At the RPBE level, stannic oxide (P6₂22) shows an electron effective mass of 0.36 electron masses. When SnO2 (P42/mnm) is measured, the electron mass is 0.3 m_e (density-of-states).
At the PBE+D3(BJ) level, TiMo2VTe8 (Pm) (-3.6% biaxial strain in the (001) plane) shows a volume of 23.2 Å³ per atom.
At the r²SCAN level, SnSi7 (Pmm2) shows a transverse speed of sound in a polycrystal of 4.468 km/s and an elastic Debye temperature of 527.4 K.
According to r²SCAN, FeB-type YPt (Pnma) (+1.2% axial strain in the [001] direction) has a volume of 22.2 Å³ per atom.
According to SevenNet-l3i5 (machine-learned potential), HfZrTiN3 (I4mm) has a formation energy of -1.73 eV per atom.
According to GFN1-xTB (tight binding), SnSiGe₂ (P3m1) ((0001) plane strained biaxially by +2%) (remark: without LO-TO splitting) has a highest zone-center phonon of 295 cm⁻¹.
At the PBEsol level, Pb₃MgO₄ (P4/mmm) shows a density of 8.773 g/cm³, a mean distance to the nearest neighbour of 2.233 Å, a lattice constant a of 3.470 Å and a mean distance from the Pb site to its 6 nearest neighbours of 2.655 Å.
At the PBEsol level, AlSi₂NbO₈ (I4̄m2) shows an electron effective mass of 1.47 electron masses.